First-principles data

r²SCAN, against HSE06's band edges run on Nb3PdKO9 [No. 30], N substitutional on O (N_O) finished: E_C − E_D = 1.57 eV, E_A − E_V of the dopant = 1.12 eV, depth of the defect's deepest level from the nearer band edge = 1.12 eV
r²SCANh run on TiZn6Cu12Si5Te12S12 [No. 5] finished: mean atomic volume = 22.0 A^3/atom
r²SCAN run on SrZn2Si2 [I4/mmm] finished: net magnetization = 0.00 μB/atom
HSE06 run on ordered Hf1.5Ti0.5O9As2 [No. 8] finished: calculated energy gap = 5.08 eV